DFT results

Niobium replacing tantalum (Nb_Ta) in rhombohedral TaWCo9Cu (No. 160) (1 out of 4) was studied in DFT (r2SCAN), where its lattice constant a equals 5.073 Å, its lattice constant c equals 18.59 Å, its mean distance from the doped site to its 12 nearest neighbours equals 2.559 Å and its change in volume per atom equals 0.024 %.
The (001) surface of Co5Ga6 (Immm) (18.0 Å film) was studied in DFT (r2SCAN), where its mean distance to the nearest neighbour equals 2.415 Å, its distance between the film's outermost nuclei equals 16.41 Å and its shortest distance between two atoms equals 2.359 Å.
The (11-20) face of hexagonal SrPt2Ge (No. 194) (slab thickness = 10.8 Å) was studied in MACE-MPA-0 (machine-learned potential), where its surface energy equals 0.91 J/m2.
A neutral O vacancy (site 1 of 4) in Ba3TaSn2O9 (P2/m) (30-atom cell, from the pure elements) was studied in DFT (LDA) (remark: doubtful: it includes the strain energy of another functional's geometry), where its formation energy equals 3.05 eV.
Neutral aluminum on the phosphorus site (Al_P) (site 5 of 6) in rhombohedral In6AlP6Sb (No. 160) (periodic cell with 42 atoms) was studied in DFT (LDA) (remark: doubtful: the moment doesn't fit the electron count, so bands are partly filled on this k-mesh), where its net spin moment of the cell equals 1.111 μB and its largest spin moment on one atom equals 0.298 μB.
Aluminum replacing silicon (Al_Si) (site 2 of 2) in monoclinic Mg3Y2Si3N8 (No. 6) (1 out of 6) was studied in hybrid DFT (HSE06), where its computed widest gap near the Fermi level equals 2.258 eV, its computed gap between filled and empty levels equals 0.000 eV, its net spin moment of the cell equals 1 μB and its largest spin moment on one atom equals 0.346 μB.
Cd substituting for Ti in Ti2WMoSe8 (Imm2) (1 in 4) was studied in r2SCAN+D3(BJ), where its substitution energy equals 3.55 eV.
Within DFT (r2SCAN), antimony replacing palladium (Sb_Pd) in delta-Pd2Al3 (1 out of 12) is found to have a mean distance from the doped site to its 11 nearest neighbours of 2.879 Å and a change in volume per atom of 3.055 %.
tetragonal PbCd3Se4 (No. 121) was studied in SOGGA, where its volume equals 30.4 Å³/atom.
monoclinic TaAu5 (No. 12) was studied in DFT (r2SCAN), where its computed band gap equals 0.00 eV.
Within PBEsol+U, cubic K2UBr6 (No. 225) (remark: doubtful) is found to have a computed band gap of 0.00 eV.
tetragonal double perovskite Cs2AgAuCl6 was studied in SevenNet-l3i5+D3(BJ) (machine-learned potential), where its formation energy equals -1.20 eV/atom.